{"compound": "TaIrRhZn", "space_group": "Imm2", "method": "vdW-DF2", "density of states within about 0.4 eV of the Fermi energy [states/eV per atom]": 0.363}
{"compound": "Ni2PtAg3Bi6", "space_group": "R-3, No. 148", "system": "(0001) biaxial strain, ε = -0.5%", "method": "PBEsol", "density of states within about 0.4 eV of the Fermi energy [states/eV per atom]": 0.400, "E_strain [meV atom⁻¹]": 0.410, "mean biaxial stress (tension positive) [GPa]": -0.640}
{"compound": "ordered Hf0.5Ti0.5S0.25Se1.75", "space_group": "P3m1, No. 156", "system": "(0001) biaxial strain, ε = -1%", "method": "rVV10", "density of states within about 0.4 eV of the Fermi energy [states/eV per atom]": 0.287, "E_strain [meV atom⁻¹]": 1.785, "mean biaxial stress (tension positive) [GPa]": -1.274}
{"compound": "Sc6Co4NiPd", "space_group": "I4/mmm, No. 139", "method": "r²SCAN", "density of states within about 0.4 eV of the Fermi energy [states/eV per atom]": 0.397, "DOS spin polarization near EF [%]": 33.01, "ω_max(Γ) of the simulation cell [cm⁻¹]": 283.7, "max. atomic spin moment ms [μB]": 1.223, "mixing energy relative to Sc3Co2Pd and Sc3Co2Ni in the P4/mmm structure [meV atom⁻¹]": 6.160}